[vdW-DF-cx] orthorhombic Mg₂Cd₂ZnTe₅ (space group Imm2): volume = 33 Å³/atom
[r²SCAN+D3(BJ)] orthorhombic W₂SSe₃ (space group Imm2): volume = 20 Å³/atom
[vdW-DF-cx] rhombohedral MgO (space group R3m), cell parameters taken from ZnO: calculated direct band gap = 3.612 eV [experiment: unstrained MgO (Fm-3m): band gap 7.7 eV (approximate)]
[LAK] Pb4GeSe4Te (space group R3m) (remark: doubtful: it includes the strain energy of another functional's geometry): formation energy per atom = -0.4 eV atom⁻¹
[DSH] TiSHBr (space group R3m): absorption edge at α = 10 μm⁻¹ = 2.522 eV, 589 nm reflectivity = 27.96 %, refractive index at a wavelength of 589 nm = 3.245, optical extinction coefficient at a wavelength of 589 nm = 0.000, refractive index at a wavelength of 193 nm = 1.747, optical extinction coefficient at a wavelength of 193 nm = 1.864
[SevenNet-0 (machine-learned potential)] orthorhombic Li₂MgBr₄ (space group Cmmm), uniaxial [010] strain of +0.8%: energy difference ΔE with respect to the unstrained lattice = 0.090 meV/atom, uniaxial tensile stress (negative in compression) = 0.147 GPa
[SCAN] monoclinic CoPSe (space group P2₁/c), P = 6 GPa: calculated energy gap = 0.4 eV
[DFT (PBEsol)] tetragonal Ag₂O (space group P4₂/mnm): formation energy per atom = 0.1 eV atom⁻¹ [experiment: Ag2O (phase not stated): formation enthalpy -31 kJ/mol (from decomposition to the elements)]
[DFT (PBEsol)] monoclinic Sc₂Fe₂CSn₂ (space group C2/m), without spin polarization: electronic density of states near the Fermi level (within about 0.4 eV) = 0.820 states/eV per atom, energy relative to the ferromagnetically initialized state = 26.54 meV per Fe atom
[HSE06 hybrid DFT] Ti3MoCo2Si3 (space group Amm2), -2% biaxial strain in the (001) plane: calculated energy gap = 0.0 eV
[TASK] wurtz-stannite AgCd₂GaS₄, (001)-plane biaxial strain: -4.5%, cell clamped out of plane: calculated direct band gap = 2.608 eV [experiment: unstrained AgCd2GaS4 (orthorhombic, Pmn21): optical gap 2.15 eV (300 K)]
[PET-OMAD-S (machine-learned potential)] rhombohedral Cs₆BiSbSe₆ (space group R3m) (remark: without LO-TO splitting): highest-frequency Γ mode without LO–TO splitting = 213 cm-1
[PET-OMAD-S (machine-learned potential)] MgAgPt3Si (space group R3m): B0 = 171 GPa
[DFT (PBEsol)] Nb3V5Pd (space group Imm2): volume = 15 Å³/atom
[optPBE-vdW] Zn2PN3 (space group Cmce): electron effective mass = 0.30 m_e
[LDA (VWN)] tetragonal CsBe₄Sb₃ (space group P4/mmm): electronic density of states near the Fermi level (within about 0.2 eV) = 0.048 states/eV per atom